{"formula": "LaNi2BiSb", "sg": "P4/nmm", "case": "(100) surface, 9.1 Å film", "xc": "MS-PBEl", "electronic density of states near the Fermi level (within about 0.2 eV) [states/eV per atom]": 0.632}
{"formula": "TaMo3ReS10", "sg": "Cm", "case": "sheet, 2 layers", "xc": "vdW-DF-cx", "remark": "doubtful", "VBM depth below vacuum [eV]": 5.06}